First-principles data

- orthorhombic In₄PdSr in Cmcm, #63: r2SCAN strontium electric field gradient (Vzz) 3.91 ×10²¹ V/m², EFG asymmetry (Sr) 0.07, absolute value of the nuclear quadrupole coupling constant of strontium 28.8 MHz, highest NQR transition frequency for Sr 4.80 MHz, palladium electric field gradient (Vzz) -1.13 ×10²¹ V/m², EFG asymmetry (Pd) 0.88
- tetragonal CuTi₃ in P4/mmm, #123: r2SCAN ΔHf -0.1 eV per atom
- triclinic CdC₂O₄·3H₂O in P1̄, #2: r2SCAN+rVV10 shear modulus G 12.8 GPa, modulus of elasticity in tension 33.9 GPa, Poisson ratio (ν) 0.32, ρ 2.83 g/cm3, incompressibility K 28.8 GPa, universal elastic anisotropy index 2.2
- monoclinic Li₂O₇Ti₃ in P2₁/m, #11: r2SCAN electron mass parallel to the b-axis 0.98 mₑ, effective electron mass in the c direction 7.5 mₑ
- tetragonal AsHfSi in P4/nmm, #129: r2SCAN R(450 nm) 49 %, R(550 nm) 43 %, R(633 nm) 41 %, R(650 nm) 41 %
- orthorhombic AuGa₅Mg₆ in Cmmm, #65: r2SCAN plasma frequency ωp 8.82 eV, rms band velocity at the Fermi level 13.7 ×10⁵ m/s, product of resistivity and mean free path 8.99 ×10⁻¹⁶ Ω m², smallest principal plasma frequency 8.69 eV, maximum plasma energy ħω_p 8.90 eV, best-axis ρλ 8.82 ×10⁻¹⁶ Ω m²
- HfZrCSe in P-3m1: r2SCAN occupied Se 4p band center relative to the Fermi level -4.93 eV
- K2VBr4Cl2 in C2/m: r2SCAN+U+rVV10 net magnetic moment μ 0.0 μ_B/atom
- orthorhombic LaPt₄Zn in Cmmm, #65: r2SCAN lanthanum electric field gradient (Vzz) 15.1 ×10²¹ V/m², EFG asymmetry (La) 0.24, absolute value of the nuclear quadrupole coupling constant of lanthanum 75.1 MHz, highest NQR transition frequency for La 16.0 MHz, zinc electric field gradient (Vzz) 6.90 ×10²¹ V/m², EFG asymmetry (Zn) 0.90
- monoclinic F₇Fe₃O in Cc, #9: r2SCAN+U energy above the convex hull 149 meV per atom, ρ 3.51 g/cm3
- tetragonal Ga₅PtU in P4/mmm, #123: r2SCAN shear modulus G 64.8 GPa, modulus of elasticity in tension 161 GPa, Poisson ratio (ν) 0.24, ρ 10.1 g/cm3, incompressibility K 105 GPa, universal elastic anisotropy index 0.14
- orthorhombic CuO₃Pt in Cmmm, #65: r2SCAN (remark: elastically unstable) ρ 9.45 g/cm3
- orthorhombic B₃FeHf in Cmcm, #63: r2SCAN net magnetic moment μ 0.0 μ_B/atom
- monoclinic O₁₁Sn₄Sr₄ in Pm, #6: r2SCAN average volume of strontium atoms by Bader partitioning 16.3 Å3, average volume of tin atoms by Bader partitioning 12.4 Å3, average volume of oxygen atoms by Bader partitioning 13.7 Å3
- rhombohedral F₆RhRu in R3̄, #148: r2SCAN electron DOS mass mde 19 mₑ, conduction-band effective DOS at room temperature 2e+21 cm⁻³, energy offset of the next same-spin conduction band 0.38 eV, mh 4.8 mₑ, m*_DOS,h 8.4 mₑ, valence band effective density of states Nv at room temperature 6.1e+20 cm⁻³
- tetragonal GaLaRh₂Sb in P4/nmm, #129: r2SCAN average volume of lanthanum atoms by Bader partitioning 21.7 Å3, average volume of rhodium atoms by Bader partitioning 21.0 Å3, average volume of gallium atoms by Bader partitioning 15.4 Å3, average volume of antimony atoms by Bader partitioning 22.0 Å3